Simulation summary

NdPd2O4 (I41/a, No. 88)
functional: r²SCAN
single-crystal elastic constant C11: 191 GPa
single-crystal elastic constant C12: 130 GPa
single-crystal elastic constant C13: 130 GPa
single-crystal elastic constant C33: 348 GPa
single-crystal elastic constant C44: 57.9 GPa
single-crystal elastic constant C66: 62.4 GPa